First-principles data

## SiGe (space group Cm), Sb substituting for Ge (site 2 of 7), 1 out of 21
LDA results
remark: doubtful: it includes the strain energy of another functional's geometry
energy of substitution: 1.07 eV

## AlGaO3 (space group P-1), In substituting for Al, 1 out of 6
PET-OMat-S (machine-learned potential) results
energy of substitution: 4.45 eV

## wurtzite CuI (space group P63mc), Se substituting for I, 1 in 18
PET-OMat-S+D3(BJ) (machine-learned potential) results
energy of substitution: 0.32 eV

## WMoSe2Te2 (space group P3m1), V substituting for W, 1 in 4
PET-OMAD-S (machine-learned potential) results
remark: doubtful: it includes the strain energy of another functional's geometry
energy of substitution: -0.79 eV

## Pt3SSe5 (space group P3m1), In substituting for Pt (site 2 of 3), 1 out of 12
vdW-DF-C09 results
remark: doubtful: it includes the strain energy of another functional's geometry
energy of substitution: -0.49 eV

## TiTaNbC3 (space group P3m1), Zr substituting for Ti, 1 out of 4
MACE-MPA-0 (machine-learned potential) results
energy of substitution: 0.22 eV

## FePtPd2Ni4 (space group P4mm), Al substituting for Pt, 1 out of 4
GGA-PBEsol results
energy of substitution: -1.81 eV

## RuNiSi4 (space group P4/mmm), Pd substituting for Ru, 1 out of 4
PET-OMat-S (machine-learned potential) results
energy of substitution: 0.14 eV

## CuPt-ordered In2AsSb (space group R3m), Se substituting for Sb, 1 in 7
r²SCAN results
energy of substitution: -0.42 eV

## Ti5Nb (space group P6/mmm), Zr substituting for Ti (14-fold site), 1 out of 30
GGA-PBE results
energy of substitution: 0.21 eV

## Zr2CS MAX phase, Cl substituting for S, 1 out of 8
revTPSS results
remark: doubtful: it includes the strain energy of another functional's geometry
energy of substitution: 1.32 eV

## HfFe2 (space group Fd-3m), vanadium substituting for Hf, 1 out of 8
GGA-PBEsol results
remark: doubtful
energy of substitution: 1.08 eV

## LiF (space group I4/mmm), Zn substituting for Li, under +0.5% of biaxial strain in the (001) plane, 1 in 16
LDA results
remark: doubtful: it includes the strain energy of another functional's geometry
energy of substitution: 5.71 eV

## AgCuAl6 (space group Pmmm), Pd substituting for Cu, 1 out of 4
vdW-DF results
remark: doubtful: it includes the strain energy of another functional's geometry
energy of substitution: -1.19 eV

## NaLiNb2O6 (space group R3), Ba substituting for Na, 1 in 4
GGA-PBEsol results
remark: doubtful
energy of substitution: -0.97 eV

## WMoS2Te2 (space group P-6m2), Al substituting for Mo, 1 out of 4
PET-OMat-S+D3(BJ) (machine-learned potential) results
energy of substitution: 1.56 eV